Calculated properties

According to r²SCAN, Al1 Hf1 Mn2 (#225) has a shear modulus of 49 GPa and an elastic modulus (E) of 123 GPa.
At the r²SCAN level, Ti2CrGa5 (P4/mmm) shows a shear modulus of 71 GPa and an elastic modulus (E) of 175 GPa.
At the r²SCAN level, TiCo2As (Fm-3m) shows a shear modulus of 62 GPa and an elastic modulus (E) of 167 GPa.
At the r²SCAN level, Fe2 Mn1 N3 (#44) shows a shear modulus of 53 GPa and an elastic modulus (E) of 142 GPa.
At the r²SCAN+U level, Al3 Cr1 O6 (#148) shows a shear modulus of 152 GPa and an elastic modulus (E) of 379 GPa.
At the r²SCAN level, GaAlAsP (R3m) shows a shear modulus of 50 GPa and an elastic modulus (E) of 124 GPa.
At the r²SCAN+U level, gallium ferrite (FeGaO<sub>3</sub>) (#8) shows a shear modulus of 71 GPa and an elastic modulus (E) of 186 GPa.
At the r²SCAN level, Fe3 Mo1 Sc2 (#166) shows a shear modulus of 60 GPa and an elastic modulus (E) of 155 GPa.